DFT results

Crystal & Space group & Case & Theory & Remark & Result \\
\hline
orthorhombic BeCd$_{4}$Se$_{2}$Te$_{3}$ & Imm2, no. 44 & - & PET-OMat-S (machine-learned potential) & - & enthalpy of formation -0.48 eV per atom \\
monoclinic Li$_{2}$GeSeTe & P2$_{1}$/m, no. 11 & - & PBEsol & - & B$_{0}$ 25 GPa \\
tetragonal Al$_{3}$Mo$_{4}$Ti & I4/mmm, no. 139 & on the lattice of TiCu4Al3 & PBEsol & - & density of electronic states g(E) within roughly 0.2 eV on either side of the Fermi level 1.045 states/eV per atom \\
orthorhombic Pt$_{4}$VMnNb$_{2}$ & Cmmm, no. 65 & - & r²SCAN & - & magnetic moment per atom 0.47 μB per atom \\
trigonal Mg$_{2}$SrAs$_{2}$ & P-3m1, no. 164 & - & r²SCAN & - & calculated lowest direct band-gap energy E$_{dir}$ 2.211 eV \\
AgMnO2 & P2/c & on the lattice of NaMnO2 & HSE06 & - & maximum local spin moment 3.392 μB \\
cubic ordered NiSn$_{1.25}$Ge$_{0.75}$ & P-43m, no. 215 & - & PBEsol+DMFT & - & calculated energy gap 0.00 eV \\
Al3B2P3As2 & R3m & - & r²SCAN & - & enthalpy of formation -0.31 eV per atom \\
orthorhombic TaB$_{2}$ (tantalum diboride) & Pmmn, no. 59 & - & HSE06 & - & lowest Γ-point phonon frequency excluding acoustic modes (imaginary reported as negative) 141.8 1/cm \\
orthorhombic ordered HgS$_{0.6}$Te$_{0.4}$ & Imm2, no. 44 & - & HSE06 & - & calculated energy gap 0.00 eV \\
Cs3KLi2P2 & Pm & +1.12% shear strain between [001] and [010] & r²SCAN & without LO-TO splitting & highest Γ-point phonon frequency 513 1/cm \\
orthorhombic W$_{3}$NbCN$_{3}$ & Pmm2, no. 25 & - & PBEsol & - & ρ(300 K) 21.6 μΩ-cm \\